DFT results

Task: estimate the DFT-r2SCAN result for Ru in dilute solid solution in WMo (space group Cmmm).
Answer: Mo-site substitutional solution enthalpy of Ru 0.72 eV, E_sol(Ru_Mo) at the solubility limit 0.79 eV, relaxation volume of Ru on the Mo site -1.8 Å3 and binding energy between a vacancy and substitutional ruthenium on the molybdenum site 0.42 eV